Compound & Symmetry & Case & Functional & Remark & Result \\
\hline
bilayer of HfSSe (S-Hf-Se from the bottom) on HfSSe (Se-Hf-S from the bottom) in AcB CaB stacking & - & site letters run upward through the stack, cations lowercase and anions uppercase & DFT (LDA) & not checked against measurements & interlayer spacing between the facing atomic planes 2.900 Å; electrostatic potential step (vacuum above minus below) -39.2 mV; interlayer shear mode of rigid layers 11.7 cm-1; interlayer breathing mode of rigid layers 29.7 cm-1; mean electrostatic potential at the upper layer's atoms minus the lower's -29.8 mV \\
OH-terminated m-HfO2(001) (7.6 bridging OH nm⁻²) & - & surface O atom (bonded to H and 2 Hf, and to Al of the adsorbate; 0.1 Å above the adsorbate-free surface's top heavy atom) beside the adsorbed product of the step O-H* + AlCl3 → O-AlCl2* + HCl, adsorbate coverage of 0.95 per nm² & PBEsol ΔSCF on r²SCAN+rVV10 geometries & its lab check passed, but had no case like this; the product may have lower forms & core-level O 1s binding energy (from the vacuum level of the adsorbate-free surface, calibrated to one measured line) 537.41 eV; core-level O 1s binding-energy shift (relative to the substrate's own line) 2.01 eV \\
Zr at the Σ27 (115)[1-10] symmetric tilt grain boundary in fcc Cu & - & one solute atom per 1.00 nm² & DFT-r2SCAN & this method missed its lab check & segregation energy from a substitutional site in bulk Cu (negative if bound) (most stable site) -0.92 eV \\
amorphous indium gallium zinc oxide with an atomic ratio of In:Ga:Zn = 1:3:6 & - & O atom (bonded to 1 In, 2 Ga and 1 Zn; 3.85 Å from the defect) at interstitial H (charge -1; as a hydroxyl; nearest metals Zn at 2.4 Å, Ga at 2.4 Å, Ga at 2.6 Å, Ga at 2.8 Å and Zn at 3.1 Å) & HSE06 on r²SCAN geometries & such values missed their lab check; a learned potential made the glass; metals trap two of the electrons, and in HSE06 such forms are almost never as stable as charge +1 & quadrupole coupling C_Q of ¹⁷O -2.02 MHz \\
dimerized diamond(100)-(2×1) surface with a full monolayer of H, one per dimer atom & - & etch step (*C)2(*CH)CH + Cl(g) → (*C)2(*CH)C• + HCl(g) (Cl• taking H), surface unit cell of 1.01 nm² & r²SCAN+rVV10 & not checked against measurements; without the halogen atom's spin-orbit coupling & reaction energy (from the separated reactants to the separated products) -0.03 eV \\
SiH(OSiH3)2-SiH3 cluster model of Si native oxide with its Si-Si bond oxidized by H2O2 and HF in aqueous solution & - & microsolvated by 3 additional waters, 1 M etchant with its components preassociated, oxidation in a single step & PBE0-D3(BJ)/SMD//B3LYP-D4 & this method missed its lab check; the change with temperature is unreliable & log10 of the Eyring rate per bond in s⁻¹ (80 °C, 1 mol/L of preassociated etchant) -3.0 \\
Co(CH2CHCH2)(CO)3* → Co(CH2CHCH)(CO)3* + H* on Co/Si-terminated CoSi(100) with 2.6 preadsorbed CH2CHCH2 per nm² & - & 1.56 nm² surface supercell & RPBE//rev-vdW-DF2 & the reactant is unbound in this method, so this means little & activation barrier from the adsorbed reactant 0.26 eV \\
amorphous HfO2 on amorphous In3GaZn2O8 & - & O atom (bonded to 3 Hf at 2.12 to 2.34 Å; 3.5 Å from the defect's centre; 2.1 Å into the amorphous HfO2 from the interface) at an O vacancy (charge +2; 4.4 Å into the amorphous HfO2 from the interface) in a stack & r²SCAN ΔSCF on HSE06 geometries & atoms' shifts narrowly missed their lab check; one small model of the interface; includes a wider rearrangement of the stack; atoms move off their sites; the defect has rebonded away from its first site & core-level O 1s binding-energy shift (relative to the mean line inside the amorphous HfO2 without the defect) 0.32 eV \\
reaction Co(CO)3(NO)* → Co(CO)3* + NO* on Al/Co-terminated CoAl(110) precovered with 4.4 CH3 per nm² & - & 0.91 nm² surface supercell & RPBE//rev-vdW-DF2 & the layer rearranges into a higher form than its reference, and a lower one may exist; the barrier may be too high, as the path starts above the reactants' lowest state; the saddle has no imaginary mode on a rigid slab & activation barrier from the adsorbed reactant 0.62 eV \\
CaO & Fm-3m & tensile axis ∥ [100], all other σij = 0 & DFT-PBEsol & the same calculation in r2SCAN missed its lab check; in r2SCAN an instability sets in before the peak & ideal tensile strength (first peak of the true stress) 12.5 GPa \\
monoclinic Ga2O3 & - & substitutional beryllium on the gallium site paired with substitutional aluminum on the gallium site, charge +1, spin 1, on the Ga site with 4 O at a mean 1.84 Å and the Ga site with 6 O at a mean 2.00 Å, about C1 symmetry, nucleus: O with 1 Be at 1.80 Å and 2 Ga at 2.16 to 2.18 Å, with the most spin & DFT-HSE06 & - & principal ¹⁷O hyperfine value (smallest in size) 35.5 MHz; principal ¹⁷O hyperfine value (middle in size) 40.3 MHz; principal ¹⁷O hyperfine value (largest in size) -160 MHz; core-polarization part of the isotropic ¹⁷O hyperfine coupling 58.5 MHz \\
SiH2I2 on Si(100)-(2×1) where every dimer carries one NH2 on one atom and one H on the other, the NH2 always on the same side of the row & - & coverage 0.85 per nm², reacted: split into SiH2I (on N) and I (unbound), 1 I-Si bond opened & rev-vdW-DF2//r²SCAN+rVV10 & not checked against measurements; other products may be lower & reactive adsorption energy from the gas (negative if exothermic) -0.68 eV \\
initially bare MgO(100), then modified (O replaced by 2 F: 5.7 per nm²) & - & recoil ejection of Mg from the surface, kick along the outward normal to the Mg atom, which has 1 Mg-O and 4 Mg-F bonds to the surface and lies 0.16 Å below the highest atom, 1.41 nm² cell at 0 K, one trajectory after a recoil of 13.44 eV & r²SCAN molecular dynamics & - & kinetic energy of the Mg along the normal (at 5.29 fs) 12.44 eV; kinetic energy of the Mg along the normal (at 10.91 fs) 10.28 eV; kinetic energy of the Mg along the normal (at 16.14 fs) 8.01 eV; kinetic energy of the Mg along the normal (at 23.41 fs) 5.66 eV; kinetic energy of the Mg along the normal (at 32.16 fs) 3.83 eV; kinetic energy of the Mg along the normal (at 40.87 fs) 2.77 eV \\
(2×2)-O_fcc/Pt(111) at θ_O = 0.25 & - & C atom (in C9H9O3Ru; bonded to 2 H and C, and to Pt of the surface) of the adsorbed product of the step Ru(dmbd)(CO)3 → C9H9O3Ru* + H* (Ru(dmbd)(CO)3 dissociates at a C-H bond of one of the diene's methyls; dmbd = 2,3-dimethylbutadiene), adsorbate coverage of 0.94 per nm² & RPBE ΔSCF on r²SCAN+rVV10 geometries & its lab check passed, but had no case like this; the program warned about the relaxation's electronic state; the product may have lower forms & core-level C 1s binding energy (from the Fermi level, calibrated to one measured line) 283.29 eV \\
HfZrO4 & Pc & substitutional yttrium on the zirconium site paired with substitutional tantalum on the hafnium site, polar orthorhombic phase, Hf and Zr in alternate (001) planes, charge -1, spin 1/2, about C1 symmetry, nucleus: O with 1 Ta at 2.09 Å, 2 Zr at 2.13 to 2.25 Å and 1 Hf at 2.28 Å, 2.09 Å from the atom with the most spin & DFT-HSE06 & - & isotropic ¹⁷O hyperfine coupling a 2.22 MHz; axial ¹⁷O hyperfine coupling b (A∥ = a + 2b) -2.69 MHz; quadrupole coupling eQVzz/h of ¹⁷O -1.57 MHz; field-gradient asymmetry η 0.62; net spin on the atom (in its Voronoi cell) 0.025 electrons; net p spin on the atom (in its PAW sphere) 0.001 electrons \\
amorphous indium gallium zinc oxide with an atomic ratio of In:Ga:Zn = 3:2:1 & - & Ga atom (neighbours O at 1.87, 1.89, 1.95 and 2.20 Å; H at 1.62 Å; nearest metal Zn at 3.03 Å; 1.62 Å from the defect) at an O vacancy holding one H (charge -1; as H on metal; the missing O was bonded to 1 In, 1 Ga and 2 Zn; nearest metals Ga at 1.8 Å, Zn at 1.8 Å, In at 2.4 Å, Zn at 2.4 Å and Ga at 2.6 Å) & LAK ΔSCF on r²SCAN geometries & not checked against measurements; a learned potential made the glass; it may ionize in a larger cell; metals trap two of the electrons, and in HSE06 such forms are almost never as stable as charge +1; without the cell's charged background, about 0.2 eV higher per unit of positive charge & core-level Ga 2p binding-energy shift (relative to its element's mean in the defect-free film) -0.23 eV \\
amorphous In-Zn oxide (In:Zn = 1:3) & - & O atom (bonded to 4 Zn; 3.28 Å from the defect) at an O vacancy holding two H (charge +2; as one H on metal and a hydroxyl; the missing O was bonded to 1 In and 3 Zn; nearest metals In at 1.9 Å, Zn at 2.2 Å, Zn at 2.2 Å, Zn at 2.3 Å and In at 3.3 Å) & HSE06 on r²SCAN geometries & such values missed their lab check; a learned potential made the glass & quadrupole coupling C_Q of ¹⁷O 1.37 MHz \\
alpha-quartz SiO2 & - & interstitial sodium paired with substitutional germanium on the silicon site, net spin moment: 0 μB for charge +1, 1 μB for charge 0, metastable defect configuration for charge 0 & DD-r²SCAN & one charge is never the lowest (negative U); such values missed their lab check & vertical photoionization energy (electron release from charge 0) 5.44 eV; vertical emission energy if radiative (hole capture at charge 0) 5.14 eV \\
elementary step *Al(CH3CH(CH2)CH3)3Cl → *Al(CH3CH(CH2)CH3)3 + *Cl over the Al-terminated NiAl (100) facet & - & - & r²SCAN+rVV10//rev-vdW-DF2 & the same calculation in rev-vdW-DF2 missed its lab check; no saddle was found on the path & energy of the proposed path's top above the adsorbed reactant 0.62 eV \\
In-Zn-O in the amorphous phase (In:Zn at. ratio 1:2) & - & Zn atom (bonded to 4 O; 3.14 Å from the defect) at an O vacancy (charge +2; the missing O was bonded to 2 In and 2 Zn; nearest metals Zn at 1.9 Å, In at 1.9 Å, Zn at 2.0 Å, In at 2.5 Å and Zn at 3.0 Å) & DFT-r2SCAN & such values missed their lab check; a learned potential made the glass & quadrupole coupling C_Q of ⁶⁷Zn 12.1 MHz; field-gradient asymmetry η 0.78 \\
amorphous InGaZnO4 of low density (5.24 g/cm³) & - & O atom (neighbours Ga at 1.81 Å (which has 4 O), In at 2.06 Å (5 O), In at 2.11 Å (6 O); 2.13 Å from the defect) at an O vacancy (charge +2; the missing O was bonded to 1 In, 1 Ga and 1 Zn; nearest metals Ga at 2.4 Å, In at 2.5 Å, Zn at 2.6 Å, Ga at 2.8 Å and Zn at 3.3 Å), 1 eV broadening, energy scale calibrated to ZnO's measured peak & r²SCAN with a full core hole & not checked against measurements; a learned potential made the glass & peak cross-section of the O K-edge absorption (1st of 3 peaks) 1.03 Mb; peak cross-section of the O K-edge absorption (2nd of 3 peaks) 0.96 Mb; peak cross-section of the O K-edge absorption (3rd of 3 peaks) 0.54 Mb \\
ZnS(110) (B3 structure) with a partially dissociated H2S layer (1:1 with surface Zn, one-third present as SH + H) & - & band of the S-H stretch of weakly hydrogen-bonded SH2 bonded to Zn (the highest in wavenumber of 3 such; one mode per cell) at the reacting site before the step S-H* + SiMe3(NMe2) → S-SiMe3* + HNMe2, 1.2 nm² supercell & DFT-PBEsol & - & harmonic wavenumber 2245 cm-1 \\
reaction Ni(dmap)2(g) + 3 SiH2I2(g) → NiSi(s) + 2 SiI3OCH(CH2N(CH3)2)(CH3)(g) + 3 H2(g) & - & dmap: 1-dimethylamino-2-propoxide & rev-vdW-DF2 & this method missed its lab check, putting depositions too far uphill & electronic reaction energy -3.75 eV; reaction free energy with each gas at 1 bar (200 °C) -4.15 eV; reaction free energy with each gas at 1 bar (300 °C) -4.22 eV; reaction free energy with each gas at 1 bar (400 °C) -4.31 eV \\
zircon-type HfSiO4 & - & substitutional fluorine on the oxygen site paired with substitutional boron on the silicon site, charge +1, spin 1/2, about Cs symmetry, nucleus: Hf with 8 O at 2.04 to 2.38 Å, 2.38 Å from the atom with the most spin & r²SCAN on HSE06 geometries & - & net spin on the atom (in its Voronoi cell) -0.007 electrons \\